At the r²SCAN+rVV10 level, Na₂Si₂Se₅ (111) [Cmcm] shows a surface energy of 0.24 J/m^2.

According to DFT (r2SCAN), La₁₆TbIr₁₅O₄₈ (11̄2) [P1̄] (remark: may be polar) has a surface energy of 1.52 J/m^2.

At the DFT (r2SCAN) level, Mn₂Ni₄GaSn (112) [P4/mmm] shows a surface energy of 1.44 J/m^2.

According to DFT (r2SCAN), GdAl₃ (210) [Pm3̄m] has a surface energy of 1.17 J/m^2.

According to r²SCAN+rVV10, BaVO₃Cl (100) [Pnma] has a surface energy of 0.65 J/m^2.

According to DFT (r2SCAN), Ba₄ZnO (111) [P4/nmm] has a surface energy of 0.31 J/m^2.

At the r²SCAN+rVV10 level, silicon ditelluride (110) [I4̄2d] shows a surface energy of 0.54 J/m^2.

According to DFT (r2SCAN), NpV₂O₆ (201) [C2/m] has a surface energy of 1.02 J/m^2.

At the DFT (r2SCAN) level, the (101) surface of Cu15TaNb4S20 [P-42m] (remark: may be polar) shows a surface energy of 0.65 J/m^2.

At the DFT (r2SCAN) level, the (110) surface of MgSi2O5 [Ima2] (remark: may be polar) shows a surface energy of 1.53 J/m^2.

According to DFT (r2SCAN), BaAu₃Ga₄ (201) [P4/mmm] has a surface energy of 0.76 J/m^2.

According to r²SCAN+rVV10, the (1-10) surface of In2SiS3 [P-1] has a surface energy of 0.24 J/m^2.